formula & symmetry & case & functional & remark & result \\
\hline
Cu$_{2}$CdSiSe$_{4}$ & Pmn2$_{1}$ & $\mathrm{As_{Cu}}$ defect, 1 in every 8 substituted & DD-RSH-CAM & - & calculated largest energy gap near the Fermi level 1.561 eV; calculated occupied-unoccupied gap 1.561 eV \\
HgZnTe$_{2}$ & I$\bar{4}$2d & (110) slab, 8.9 Å thin film & DFT-LDA & doubtful: it includes the strain energy of another functional's geometry & surface energy 0.32 J/m2 \\
Pd8Au3 & C2/m & - & MACE-MPA-0 (machine-learned potential) & - & formation enthalpy -0.05 eV per atom \\
CdZnS$_{2}$ & Pna2$_{1}$ & (010) slab, 11.9 Å thin film & vdW-DF2 & - & IP 6.41 eV \\